tetragonal Ba$_{2}$SrTi$_{3}$O$_{9}$ in P4mm, No. 99, neutral Ba vacancy (site 2 of 2), 30-atom cell | DFT-PBE (remark: doubtful: the moment doesn't fit the electron count, so bands are partly filled on this k-mesh) | net spin moment of the cell: 1.604 μB | largest spin moment on one atom: 0.133 μB
alpha-quartz germanium dioxide in P3$_{2}$21, No. 154, substitutional Bi impurity at the Ge site, 16.7% Bi | DFT-PBE | net spin moment of the cell: 1 μB | largest spin moment on one atom: 0.192 μB